Calculated properties

Crystal; Symmetry; System; Method; Result
Am₂O₂BrCl; P2₁/m; 2/2 SL; PBEsol+U+SOC; "max. atomic spin moment ms 5.683 Bohr magnetons; largest absolute orbital contribution to an atom's magnetic moment 2.058 Bohr magnetons"
NbMoN; P4/nmm; -; OFR2; average DOS within approximately ±0.4 eV of the Fermi level 0.317 states/eV per atom
Cs₃RbSn₄Sb₄; Cm; -; r2SCAN; formation energy from the elements -0.43 eV/atom
YLuGe₂; Pmma; 1/1 SL; r2SCAN; formation energy from the elements -0.93 eV/atom
Hf₂OsAl₃; P6₃/mmc; -; r2SCAN; formation energy from the elements -0.64 eV/atom
MnRuAs₂P₂; P2; 2/2 SL; r2SCAN; net spin moment 0.35 Bohr magnetons per atom
CaPt₂BiSb; P2₁/m; -; PET-MAD-S 1.6 (machine-learned potential); Debye characteristic temperature from elastic data 134.9 K
Mo₂CoNi; Pmm2; -; HSE06; calculated bandgap 0.00 eV
InAl₂NAsP; Pm; 1/1 SL; PBEsol; formation energy from the elements -0.37 eV/atom
YBiO₃; P3m1; 1/1 SL; BLYP; "polycrystalline transverse sound velocity 2.148 km s⁻¹; Debye characteristic temperature from elastic data 288.7 K"
VFeNiPt; P4/mmm; 2/2 SL; PBEsol+DMFT; "largest paramagnetic-state d-shell local moment at long times 1.121 Bohr magnetons; max. d-shell μ_inst 2.108 Bohr magnetons; ratio of the quasiparticle effective mass to the band mass 2.031"
InCrFBrCl; Pmm2; 2/2 SL; r2SCAN; "average DOS within approximately ±0.4 eV of the Fermi level 0.150 states/eV per atom; spin polarization P close to the Fermi level 99.85 %; max. atomic spin moment ms 3.778 Bohr magnetons"
AgGaSeS; Pmm2; 1/1 SL; r2SCAN; compression modulus 63 GPa
Mo₂BC₂; Imm2; -; PBEsol+DMFT; calculated bandgap 0.00 eV
YNiPtB₂C; Cmme; 1/1 SL; PBEsol; volume per atom 11.6 Å^3/atom
Mg₂Pt₂AlGa; P-3m1; 2/2 SL; revTPSS; volume per atom 15.9 Å^3/atom